Simulation summary

silver selenide (Pnma), (010) surface, 9.6 Å thick layer by rVV10 → ionisation energy 5.38 eV
KFeMo2O8 (P-3m1), (10-10) surface, 9.8 Å film by HSE → ionisation energy 6.42 eV
Tl2ZrF6 (P-3m1), (10-10) surface, 10.5 Å film by HSE → ionisation energy 8.18 eV
RbCrVCl6 (P312), (11-20) surface, 6.2 Å film by GGA-PBEsol → ionisation energy 5.06 eV
KAgSe (potassium silver selenide) (P4/nmm), (100) surface, 4.4 Å thick layer by TM → ionisation energy 2.59 eV
Ge3Se2Te (P21/m), (010) surface, 10.1 Å film by GGA-PBEsol → ionisation energy 4.70 eV
AgTlS (silver thallium sulfide) (Pnma), (010) surface, 6.5 Å thick layer by HSE → ionisation energy 5.35 eV
LuOBr (R-3m), sheet, 2 layers by r2SCAN+D4 → ionisation energy 7.47 eV
CdSn3Se4 (cadmium tin selenide) (R-3m), (10-10) surface, 3.6 Å thick layer by LDA → ionisation energy 4.94 eV
Li4BaAs2 (lithium barium arsenide) (R-3m), (11-20) surface, 11.1 Å thick layer by WC → ionisation energy 3.59 eV
HgP2 (mercury phosphide) (P43212), (001) surface, 9.8 Å thick layer by r²SCAN → ionisation energy 4.92 eV
Ag2GeHgSe2Te2 (Fmm2), (110) surface, 9.2 Å thick layer by r²SCAN → ionisation energy 5.39 eV
Y2CF2 (P-3m1), (11-20) surface, 10.9 Å film by HSE → ionisation energy 3.38 eV
ClHORb2 (P21/m), (100) surface, 12.5 Å thick layer by HSE → ionisation energy 5.23 eV
YTlGeBr6 (P312), (11-20) surface, 14.4 Å film by LDA → ionisation energy 6.84 eV
ordered In0.75Al0.25Sb (P3m1), (11-20) surface, 9.1 Å thick layer by MS-B86bl → ionisation energy 4.81 eV
S5Se5Sn4Ti, neutral S antisite on the Se site (S_{Se}) (site 5 of 5) in a sheet, 30-atom supercell by HISS → ionisation energy 6.98 eV
Sr3In2As4 (strontium indium arsenide) (C2/m), (010) surface, 8.7 Å thick layer by r²SCAN → ionisation energy 3.81 eV
ordered GaAs0.5Sb0.5 (P21), (100) surface, 7.6 Å thick layer by HSE (remark: doubtful: this k-mesh is coarse for a metal) → ionisation energy 4.44 eV
BiSbSeTe2, 2D form by GGA-PBEsol (remark: doubtful) → ionisation energy 5.16 eV
TiSnSe4 (titanium tin selenide) (P2/c), 2D form, 2L by MGGAC → ionisation energy 6.50 eV
ordered Si0.5Ge0.5 (P-6m2), (0001) surface, 6.4 Å slab, dangling bonds saturated with H by GGA-PBEsol → ionisation energy 4.57 eV
GeSbTe (Pnna), 2D form, 1L nanosheet by r2SCAN+D3(BJ) → ionisation energy 5.21 eV
GeHgTe4Tl2 (I-42m), (100) surface, 12.5 Å thick layer by TASK → ionisation energy 5.39 eV
Ge4SiSn (Cm), (010) surface, 4.1 Å slab, dangling bonds saturated with H by HSE → ionisation energy 5.26 eV
Cd2HgTe3 (cadmium mercury telluride), (100) thin film, ~14 Å thick ({11-20} of the parent hexagonal lattice) by PBEsol+D3 → ionisation energy 5.21 eV
BaAl2Ti2O8 (barium aluminum titanium oxide) (P-3), (10-11) surface, 8.2 Å thick layer by r2SCAN+D3(BJ) → ionisation energy 6.78 eV
In2Ga2BAs5 (I-4m2), (100) surface, 7.9 Å film by optB88-vdW → ionisation energy 4.51 eV
Ba2PSbSn (P21/m), (100) surface, 22.1 Å thick layer by N12-SX → ionisation energy 2.76 eV
CuBi3O6 (copper bismuth oxide) (P2/m), (110) surface, 12.6 Å thick layer by optB86b-vdW → ionisation energy 5.38 eV
Rb2KCoH6 (rubidium potassium cobalt hydride) (Fm-3m), (110) surface, 8.8 Å thick layer by r2SCAN+rVV10 → ionisation energy 2.99 eV
calcium metagermanate (C2/c), (001) surface, 10.7 Å thick layer by revTPSS → ionisation energy 5.64 eV